Simulation summary

the gas-phase addition MoOCl4 + HI → Mo(OH)Cl4I by transition-state theory with Eckart tunneling on ωB97M-V//ωB97X-D3(BJ) (remark: not checked against measurements; may be far slower at low pressure) => common logarithm of the high-pressure limiting rate coefficient in cm³ molecule⁻¹ s⁻¹ at 100 °C -30.7, common logarithm of the high-pressure limiting rate coefficient in cm³ molecule⁻¹ s⁻¹ at 200 °C -27.1, common logarithm of the high-pressure limiting rate coefficient in cm³ molecule⁻¹ s⁻¹ at 300 °C -24.7, common logarithm of the high-pressure limiting rate coefficient in cm³ molecule⁻¹ s⁻¹ at 400 °C -23.0
surface reaction RuF_ad → Ru_ad + F_ad on Si/Ru(0001) (Si precoverage 15.7 atoms nm⁻²), supercell area of 1.02 nm² by rev-vdW-DF2 (remark: this method puts whole depositions too far uphill; the layer is metastable) => energy change of the surface reaction, each species adsorbed on its own -0.04 eV
cleavage of the Si–Si bond in the Si cluster model Si(OH)2F-SiH3 by HF in water, associative alternative to the lowest reaction path identified, at 1 M etchant with 3 more explicit waters by LC-ωPBE-D3(BJ)/SMD//B3LYP-D4 (remark: this method missed its lab check) => Δ‡G at 25 °C (greatest increase from the reactants or any preceding local minimum) 103.9 kJ/mol
α-quartz SiO2(0001) with 9.7 geminal silanols per nm², ordered monolayer of the aminosilane C12H29NSi (O-H* + R-SiMe2(NMe2) → O-SiMe2R* + HNMe2, R = octyl), 2.44 molecules per nm², 2 per cell by BEEF-vdW on rev-vdW-DF2 geometries (remark: this kind of calculation missed its lab check; such changes were mostly too negative) => change in work function after coating, taken as the vacuum-level step with band bending neglected -0.98 eV
wurtzite AlN with In on 4.17% of the cation sites, stress-free, one quasi-random Al46In2N48 cell, lowest unconstrained path found for polarization reversal in 48 formula units by r²SCAN+rVV10 => transition-state cell volume normalised by the number of cation sites 21.54 Å³, transition-state c/a ratio 1.622, calculated energy gap (at the transition state) 3.98 eV
HCl on the bare (010) surface of orthorhombic NiSi (Pnma, b the shortest lattice parameter), molecular adsorbate, areal density 0.89 nm⁻² by RPA@PBEsol//r²SCAN+rVV10 (remark: not checked against measurements; the thin slab distorts; the surface is metastable, as it has a lower form; at best metastable, as a reacted form is lower in r2SCAN+rVV10) => adsorption energy, negative when adsorption is favourable -0.16 eV
bare Cu(111), RuO4 adsorbed on a full inhibitor layer of butanethiol (bound by BuSH → C4H9S* + ½ H2; 6.1 per nm²), less one molecule per cell,, 1.48 nm² cell by transition-state theory on r²SCAN+rVV10 (remark: not checked against measurements; with estimated vibrations) => Arrhenius desorption activation energy of the intact molecule at 250 °C 3.23 eV, base-10 logarithm of the Arrhenius A factor for non-dissociative desorption in s⁻¹ at 250 °C 17.0, decadic logarithm of the molecular desorption rate constant in s⁻¹ at 150 °C -21.4, decadic logarithm of the molecular desorption rate constant in s⁻¹ at 250 °C -14.1, decadic logarithm of the molecular desorption rate constant in s⁻¹ at 350 °C -9.1
rutile phase of TiO2, (110) thin film, -3% in-plane biaxial strain, Imma symmetry by DD-PBE0 on r²SCAN+rVV10 geometries (remark: not checked against measurements; functionals give different space groups) => calculated energy gap 3.23 eV
amorphous Ga2O3, O atom (bonded to 3 Ga; 3.55 Å from the defect) at interstitial H (charge +1; as a hydroxyl; nearest metals Ga at 2.4 Å, Ga at 2.5 Å, Ga at 2.5 Å, Ga at 2.7 Å and Ga at 2.8 Å) by HSE06 on r²SCAN geometries (remark: such values missed their lab check; a learned potential made the glass) => ¹⁷O QCC (C_Q) 7.09 MHz
hydrogenated amorphous silicon, with 10% H (modelled as H12Si108), one NH3 molecule, at one cell's bottleneck, centred 1.01 Å from the nearest atom of the undisturbed glass, closest contact N to Si 1.89 Å by r²SCAN+rVV10 (remark: a learned potential made the glass; bonds of the glass change; for the intact gas, which may also react with the glass; the gas only turns or shifts at the saddle; the barrier is only a lower bound for its path; a lower path may be missing; the top is approximate, as no saddle converged) => jump distance 0.3 Å, largest shift in position of a glass atom from before to after the hop 2.0 Å, ΔE‡ for that one hop from the shallower to the deeper site (coarser settings) 0.44 eV, activation energy for that single hop out of the deeper well (coarser computational settings) 1.24 eV
a-InGaZnO4 (low density, 5.24 g/cc), O atom (neighbours Ga at 1.83 Å (which has 4 O), Zn at 2.03 Å (4 O), In at 2.10 Å (5 O)), defect-free, melt-quenched sample 1, broadened by 1 eV, energy scale aligned to the experimental peak of ZnO by r²SCAN with half a core hole (remark: not checked against measurements; a learned potential made the glass) => absolute height of the 1st of 4 peaks in the oxygen K-edge absorption spectrum 1.01 Mb, cross section at the 2nd of 4 maxima in the O K-edge NEXAFS 0.99 Mb, absolute height of the 3rd of 4 oxygen K-edge absorption peaks 0.85 Mb, O K-edge XAS peak cross-section (peak 4 of 4) 0.53 Mb
monoclinic HfO2(001) (aminated, bridging NH2: 3.8 nm⁻², bridging OH: 3.8 nm⁻²), inhibitor layer of butanethiol (bound by BuSH + NH2* → C4H9S* + NH3), surface cell area 1.06 nm² by rev-vdW-DF2//r²SCAN+rVV10 (remark: r2SCAN+rVV10 missed its lab check on layers' densities and losses; the slab has a lower form) => reaction energy per added molecule from 0 to 0.9 per nm² -0.20 eV, reaction energy per added molecule from 0.9 to 1.9 per nm² -0.33 eV, reaction energy per added molecule from 1.9 to 2.8 per nm² -0.40 eV, reaction energy per added molecule from 2.8 to 3.8 per nm² -0.48 eV
hexagonal silicon carbide (SiC) (P63mc), one As atom replacing one Si atom at the (0001)-plane stacking fault SF(4,1), charge state +1 in 4H, measured from its bulk cubic site on whichever side of the polar fault is lower in energy, Zhdanov numbers listed towards the Si-terminated face by HSE06 on r²SCAN geometries (VASP) (remark: not checked against measurements; uncertain by about 0.005 eV from the potential step across the fault) => site energy at 0.3 Å from the fault center toward the cation face (cubic stacking) 0.092 eV, site energy E_site in cubic (ABC) stacking at a distance of 2.2 Å from the central plane of the fault in the anion-face direction 0.021 eV, site energy E_site in cubic (ABC) stacking at a distance of 4.7 Å from the central plane of the fault in the anion-face direction -0.005 eV
orthorhombic LuNiB4 (lutetium nickel boride) (Pbam), r2SCAN-relaxed structure, c < a < b by r²SCAN + SOC => average Fermi velocity 3.96 ×10⁵ m/s
single Ga interstitial in amorphous SiOₓ, x = 1.5, charge state q = +1, arithmetic mean over cells by r2SCAN (remark: the glass is a bond-switching model) => total magnetization at the starting point of the migration path 0 μ_B, shortest interatomic distance to Ga in the initial state of migration 2.40 Å, strain energy of the amorphous host at the initial state of the hop 0.35 eV
Mo(PF3)2/β-Mo2N(001) (mixed Mo/N termination) by optB88-vdW//rev-vdW-DF2 (remark: the same calculation in rev-vdW-DF2 missed its lab check; some starts fell apart, so it may be short-lived) => formation energy referenced to solid Mo and gas-phase HF, PH3 and H2 -4.82 eV